DFT results

We ran rev-vdW-DF2 on adsorbed Ni(CH₂CHCH₂)₂ on Al-terminated NiAl(100) (remark: this method missed its lab check) and found that its energy of adsorption (negative = exothermic) is -3.70 eV and its formation energy relative to Ni(s), CH₄(g) and H₂(g) is 3.61 eV.

We ran PBE0-D3(BJ)//ωB97X-D3(BJ) on the gas-phase oxidative addition RhCp + HF → RhHCpF (remark: the same calculation in ωB97M-V missed its lab check on activation energies) and found that its enthalpy of activation at 298 K (triplet pathway, from separated reactants) is 36.3 kJ/mol.

We ran r2SCAN on Mn at the Rh(111)/TiN(111) coincidence interface with N-terminated TiN (1 solute per 1.00 nm², 16:13 surface unit cell match, twist angle 13.9°, TiN strain -0.4% and -0.4%) (remark: not checked against measurements; an idealized interface, with no sites tried inside the TiN; the host has moments that may be an artifact) and found that its E_seg^FS, solute from a bulk substitutional site in Rh to the Rh fracture surface (negative = binding) is -0.28 eV.

When the reaction OH* + MeOH → OMe* + H2O (surface group's replacement) on hydroxylated wurtzite ZnO(0001), with 5.6 bridging OH per nm² (1.08 nm² cell) is calculated with r2SCAN+rVV10 (remark: the polar slab has an unscreened field; the saddle may be that of another motion), the Bader charge on the reacting H atom in the transition state is 0.64 e.

We ran optB88-vdW//rev-vdW-DF2 on atomic H adsorbed on Mo(321) precovered with 1.2 PhEt per nm² (1.67 nm² cell, PhEt: ethylbenzene) (remark: the same calculation in rev-vdW-DF2 missed its lab check on clean surfaces; the clean surface's cell may differ in width) and found that its adsorption energy relative to that on the clean surface (positive = destabilized) is -0.02 eV.

We ran LAK on r2SCAN geometries on an O atom (bonded to 3 In; 3.00 Å from the defect) at an O vacancy (charge +2; the missing O was bonded to 3 In and 1 Ga; nearest metals In at 2.4 Å, In at 2.4 Å, Ga at 2.5 Å, In at 2.6 Å and Ga at 3.1 Å) in a-InGaO (In:Ga = 1:1) (remark: such values missed their lab check; a learned potential made the glass; includes a lasting rearrangement of the glass) and found that its nuclear quadrupole coupling constant C_Q of ¹⁷O is 5.04 MHz.

We ran LAK ΔSCF on r2SCAN geometries on the metal atom (of those within 4 Å) whose 1s level changes most at interstitial H (charge +1) in a-InGaO (In:Ga = 1:5) (remark: not checked against measurements; a learned potential made the glass; some sites include a lasting rearrangement of the glass) and found that its intersite spread in the chemical shift of the Ga 2p photoelectron binding energy (1σ, restricted to the 24 sites where that atom is Ga) is 0.28 eV and its intersite spread in the chemical shift of the In 3d photoelectron binding energy (1σ, restricted to the 8 sites where that atom is In) is 0.25 eV.

We ran optB88-vdW//rev-vdW-DF2 on the reaction SiH2Cl2* → SiH2Cl* + Cl* on Si-terminated tetragonal WSi2(112) precovered with 18.5 W per nm² (1.24 nm² cell) (remark: the same calculation in rev-vdW-DF2 missed its lab check on clean surfaces' barriers; an adsorbed state may be short-lived; the layer is metastable; only an estimate, as no saddle converged; further bonds break past the saddle) and found that its reverse Ea relative to isolated adsorbed products is 1.29 eV.

We ran HSE06 on the Y(Ca)–V(Ca) complex in fluorite CaF₂ (ground-state structure at each charge state q) (remark: the supercell may bias an open shell's anisotropy; not checked against measurements) and found that its lower bound over defect orientations of the formation energy change per unit tensile biaxial strain in the (001) plane, defect charge 0 is -98 meV/%, its upper bound over defect orientations of the formation energy change per unit tensile biaxial strain in the (001) plane, defect charge 0 is -22 meV/%, its dE_f/dε for uniaxial stress ∥ [110] (ε > 0 in tension, q = 0, min. over orientations) is -26 meV/% and its maximum ∂E_form/∂ε over orientations, uniaxial tension along [110] with lateral relaxation, charge state 0 is -3 meV/%.

We ran HSE06 on Ca on Zr's site next to interstitial H in monoclinic ZrO2 [P21/c] (charge 0, spin 1/2, about C1 symmetry, nucleus: Zr with 7 O at 2.05 to 2.32 Å, 2.14 Å from the atom with the most spin) (remark: this charge is never the stable one) and found that its ⁹¹Zr quadrupole coupling constant CQ is 24.9 MHz, its quadrupolar asymmetry parameter ηQ is 0.82, its spin density integrated over the atom's Voronoi cell is -0.008 electrons, its s contribution to the site's PAW-sphere spin magnetisation is -0.002 electrons, its atomic p spin population ρp (PAW sphere) is -0.001 electrons and its d-orbital spin population in the atom's PAW sphere is -0.007 electrons.

When the gas-phase ligand exchange CrO2Cl2 + SiH(CH3)3 → CrH(O)2Cl + SiCl(CH3)3 is calculated with transition-state theory with Eckart tunneling on ωB97M-V//ωB97X-D3(BJ) (remark: not checked against measurements), the log10 per-collision reaction probability (HPL, 100 °C) is -15.1, the log10 per-collision reaction probability (HPL, 200 °C) is -13.1, the log10 per-collision reaction probability (HPL, 300 °C) is -11.8 and the log10 per-collision reaction probability (HPL, 400 °C) is -10.9.

When rocksalt-structured Zn₀.₆₇Mg₀.₃₃O with substitutional Sr at a cation fraction of 16.7% (σ = 0, single SQS configuration, Zn₂₄Mg₁₆Sr₈O₄₈) is calculated with LDA (remark: the same calculation in HSE06 missed its lab check), the theoretical band gap (counting any defect levels) is 2.0 eV.

When Nb on Al's site in α-Al2O3 [R-3c] (charge -1, spin 3/2, about C3 symmetry, nucleus: Al with 6 O at 1.79 to 2.01 Å, 3.24 Å from the atom with the most spin, mean of 3 alike) is calculated with r2SCAN on HSE06 geometries, the aluminum-27 nuclear quadrupole coupling eQV_zz/h is -5.12 MHz and the spin density integrated over the atom's Voronoi cell is 0.006 electrons.

We ran rev-vdW-DF2//r2SCAN+rVV10 on the reaction O-Si(SiCl3)Cl2* + H2O2 → O-Si(SiCl3)Cl(OOH)* + HCl (co-reactant's ligand exchange; following O-H* + Si2Cl6 → O-Si(SiCl3)Cl2* + HCl; the grafted Si is bonded to one O of the surface; SiCl3 = trichlorosilyl) on α-cristobalite SiO2(101) with 4.9 single silanols per nm² (1.63 nm² cell) (remark: r2SCAN+rVV10 missed its lab check on barriers) and found that its activation energy from the adsorbed state is 0.80 eV, its ΔETS (vs. separated reactants) is 0.17 eV, its reverse activation energy relative to the adsorbed products is 0.61 eV and its effective barrier with desorption included (largest climb from any state to a later one along the reaction path) is 0.80 eV.

When the Al(Ga)–Li(Ga) complex in monoclinic Ga₂O₃ (charge -1, spin 1/2, on the Ga site with 4 O at a mean 1.84 Å and the Ga site with 6 O at a mean 2.00 Å, about C1 symmetry, nucleus: Ga with 6 O at 1.92 to 2.09 Å, 2.01 Å from the atom with the most spin) is calculated with HSE06, the e²qQ/h for ⁶⁹Ga is 12.7 MHz, the quadrupolar asymmetry parameter ηQ is 0.31, the spin density integrated over the atom's Voronoi cell is -0.007 electrons, the s contribution to the site's PAW-sphere spin magnetisation is -0.004 electrons and the atomic p spin population ρp (PAW sphere) is -0.007 electrons.

We ran r2SCAN on HSE06 geometries on the Zn(Ga)–V(As) complex in zinc-blende GaAs (charge +1, spin 1/2, about Cs symmetry, nucleus: Ga with 3 As at 2.40 to 2.41 Å, 4.24 Å from the atom with the most spin, mean of 2 alike) (remark: this charge is never the stable one) and found that its spin density integrated over the atom's Voronoi cell is 0.094 electrons.

We ran optB88-vdW on rev-vdW-DF2 geometries on an ordered monolayer of the phosphonic acid C6H6F9O3P (R-PO(OH)2 → RPO3H* + ½ H2, R = 1H,1H,2H,2H-perfluorohexyl) on bare TiN(100) (3.2 molecules per nm², 2 per cell) (remark: not checked against measurements) and found that its per-molecule reaction energy ΔEr (from the uncoated surface and gaseous reactant, ΔEr < 0 favorable) is -3.87 eV.

When the In(Hf)–Nb(Hf) complex in monoclinic HfO₂ (total spin moment of 1 μB in the -1 charge state and 2 μB in the -2 charge state, with a metastable structure in the -1 charge state) is calculated with HSE06 (remark: the pair isn't bound at some charges), the total mass-weighted distortion ΔQ (-1/-2) is 1.46 amu^½ Å and the largest shift in atomic position between the relaxed -1 and -2 charge states is 0.11 Å.

We ran r2SCAN on an O atom (bonded to 2 In and 2 Ga; 3.51 Å from the defect) at interstitial H (charge -1; as a hydroxyl; nearest metals Ga at 2.3 Å, Ga at 2.5 Å, Ga at 2.5 Å, Ga at 2.6 Å and Ga at 2.7 Å) in amorphous 1:4:1 indium-gallium-zinc oxide (remark: not checked against measurements; a learned potential made the glass; it may ionize in a larger cell; metals trap two of the electrons, and in HSE06 such forms are almost never as stable as charge +1; without the cell's charged background, about 0.2 eV higher per unit of positive charge; with the core hole its sign may differ) and found that its O 1s BE shift (initial state only) vs. mean O BE of the defect-free film is 0.20 eV and its initial-state O 1s core-level binding energy shift relative to the same atom in the defect-free structure is 0.05 eV.

We ran rev-vdW-DF2//r2SCAN+rVV10 on the etch step (*N)2(*NH)SiF + CF4(g) → (*N)2SiF2 + *NH(CF3) (CF4 breaking the Si-N back bond (to *NH)) on β-Si₃N₄(0001) with 6.0 × 10¹⁴ F/cm² and 6.0 × 10¹⁴ NH/cm² (1.50 nm² surface cell) (remark: not checked against measurements) and found that its binding energy of the reactant to the surface (negative if bound) is -0.20 eV, its reaction energy from separated reactants to product is 2.74 eV and its ΔE_rxn (separated reactants → product, best site found) is 2.45 eV.

We ran r2SCAN on a Ga atom (bonded to 4 O at 1.83 to 1.88 Å) (the lower in coupling of 2 such) in a-GaZnO (Ga:Zn = 1:1) (melt-quench model no. 3, without defects) (remark: such values missed their lab check; a learned potential made the glass) and found that its C_Q (e²qQ/h) of ⁷¹Ga is 10.4 MHz and its ηQ is 0.76.

When SiH₂I* → SiH₂* + I* on Si-terminated HfSi(210) (b < c < a) is calculated with harmonic transition-state theory on optB88-vdW//rev-vdW-DF2 (remark: the same calculation in rev-vdW-DF2 missed its lab check on barriers), the base-10 logarithm of the forward reaction rate constant in s⁻¹ at 200 °C is 12.5, the base-10 logarithm of the forward reaction rate constant in s⁻¹ at 300 °C is 12.5, the base-10 logarithm of the forward reaction rate constant in s⁻¹ at 400 °C is 12.5 and the base-10 logarithm of the per-site reverse rate constant in s⁻¹ at 300 °C and unit coverages is 10.4.

When wurtzite AlN with Zn on 16.7% of the cation sites and Ti on 16.7% of the cation sites ((0001) film at +2% biaxial strain, one quasi-random Al32Zn8Ti8N48 cell, uniform polarization reversal through the layered hexagonal structure) is calculated with LDA (remark: not checked against measurements), the energy barrier to polarisation reversal, ΔEb is 166.5 meV per formula unit and the total energy change on polarization reversal with the dopant configuration frozen is -2.6 meV per formula unit.

We ran HSE06 on a Si atom (bonded to 1 O at 1.64 Å and 3 Si at 2.36 to 2.48 Å; 2.5 Å from the defect's centre; 1.1 Å into the Si from the interface) at a regular Si-Si bond with added F (charge -1; 1.0 Å into the Si from the interface) in a stack of Si4O5N2 on Si(001) (remark: one small model of the interface; atoms move off their sites; a bond of the stack has broken) and found that its net charge on Si from ground-state IAO population analysis is 0.60 e.